Computed values

With r2SCAN+rVV10, we obtain for the Ca5Ti4O13 member of the Ruddlesden-Popper homologous series (stress σ = 0) (remark: not checked against measurements) a total energy minus that of 4 perovskite CaTiO3 + 1 rock-salt CaO of 134.8 meV per formula unit.